At the DFT (r2SCAN) level, a Si dangling bond (backed by three Si, a centre of the Pb family) with P in place of the Si near the interface of SiO2 on a Si(110) substrate (distance from interface 2 into the Si: 0.8 Å) (remark: one site in one model; shallow levels aren't counted) shows a thermodynamically stable charge state across the entire band gap of Si of 0.00 e.

At the DFT (r2SCAN) level, a Si dangling bond (backed by three Si) with added H near the interface of HfO2/SiO2 on Si(001) (0.6 Å into the Si from interface 1, the upper (001) face of Si against SiO2) (remark: one site in one model; shallow levels aren't counted; a lower structure may be missing) shows a thermodynamically stable charge state across the entire band gap of Si of 0.00 e.